With DFT-PBEsol, we obtain for Zr_Ca in CaMgNi2In4 in Amm2 (1 out of 4) a substitution energy of 0.43 eV.

Calculations on K substituting for Na in NaLiZnO2 in P3m1 (1 in 9) with HSEsol yield a computed widest gap near the Fermi level of 3.297 eV and a computed gap between filled and empty levels of 3.297 eV.

Calculations on BeMgGe2N4 in Ama2 with DFT-HSE06 yield a density of 4.663 g/cm³, a mean distance to the nearest neighbour of 1.856 Å, a lattice constant a of 6.219 Å, a lattice constant b of 6.246 Å, a lattice constant c of 8.604 Å and a mean distance from Mg to its 4 nearest neighbours of 2.026 Å.

With DFT-r2SCAN, we obtain for neutral N_i in Cr2NbMoN4 in P3m1 (32-atom simulation cell) (remark: doubtful) a spin polarisation near the Fermi level of 11.02 % and a largest spin moment on one atom of 2.407 μB.

Calculations on Al4Si (101) in I4/m (13.5 Å thick film) with TM (remark: doubtful: it includes the strain energy of another functional's geometry) yield a surface energy of 1.33 J/m2.

Calculations on Sc5SiSe4 (100) in I4/m (12.8 Å thick film) with DFT-HSE06 yield a density of states within about 0.2 eV of the Fermi level of 0.448 states/eV per atom.

Calculations on LaIrSn3 (100) in I4mm (9.5 Å thick film) with HSE12s yield a computed band gap of 0.00 eV.

Calculations on WPt8 (001) in I4/mmm (3.9 Å thick film) with r2SCAN+SOC (remark: doubtful: it includes the strain energy of another functional's geometry) yield a surface energy of 2.15 J/m2.

With r2SCAN+D3(BJ), we obtain for a sheet of Mo2VSe5Te in Cm (2 layers) a mean distance to the nearest neighbour of 2.525 Å, a height between the outermost atoms of 10.10 Å and a mean spacing of the layers of 6.559 Å.

With DFT-r2SCAN, we obtain for neutral H_i in NiBi2PtO6 in R3 (relative to the pure elements, supercell of 30 atoms) a formation energy of 0.67 eV.

Calculations on TaW2Mo2 in R-3m with DFT-PBEsol yield an elastic constant C33 of 436.0 GPa, an elastic constant C44 of 138.2 GPa, a Poisson's ratio (Hill average) of 0.305, a longitudinal speed of sound in a polycrystal of 5.394 km/s, a transverse speed of sound in a polycrystal of 2.856 km/s and an elastic Debye temperature of 378.1 K.

With DFT-PBEsol, we obtain for wolframite-type gallium orthoniobate (001) (12.4 Å thick film) a surface energy of 1.34 J/m2.

With MS-PBEl, we obtain for Ga_Pd in BaPdCl4 in Pbcn (1 out of 4) a net spin moment of the cell of 1.001 μB and a largest spin moment on one atom of 0.691 μB.

Calculations on GeCr2VSe4S2 in P1 with DFT-HSE06 yield a magnetic moment of 0.71 μB/atom.

Calculations on substitutional B on the Zn site (site 2 of 3) in Zn$_{3}$S$_{2}$Se in P2$_{1}$ (1/12 substitution) with r2SCAN+rVV10 yield a substitution energy of 3.71 eV.

With r2SCAN+rVV10, we obtain for NaRhF6 (001) in Fm-3m (4.2 Å thick film) an ionization potential of 7.85 eV.

Calculations on InAl8 (100) in I4/mmm (13.2 Å thick film) with DFT-PBEsol yield a density of states within about 0.2 eV of the Fermi level of 0.403 states/eV per atom.

With DFT-r2SCAN, we obtain for Au4Ag5 (110) in I4/mmm (6.1 Å thick film) (remark: doubtful: the k-mesh, or the interpolation on it, may be too coarse) a work function of 4.63 eV.

Calculations on VPd2NiGe2 (100) in P21/m (6.2 Å thick film) with DFT-PBEsol yield a work function of 4.68 eV.

Calculations on Pb3TeSeBr2 in P-1 with PET-MAD-S 1.6 (machine-learned potential) yield a volume of 37.1 Å³/atom.

With BEEF-vdW, we obtain for BaIr2PdGa4 in R-3m a density of states within about 0.2 eV of the Fermi level of 0.358 states/eV per atom.

With DFT-r2SCAN, we obtain for InGa2P3 in C2/m a formation energy of -0.31 eV/atom.

Calculations on RuAl5 in I4/mcm with DFT (LDA) (remark: doubtful: it includes the strain energy of another functional's geometry) yield a formation energy of -0.33 eV/atom.

With SevenNet-l3i5+D3(BJ) (machine-learned potential), we obtain for BaSrPt (110) in F-43m (15.8 Å thick film) a surface energy of 0.43 J/m2.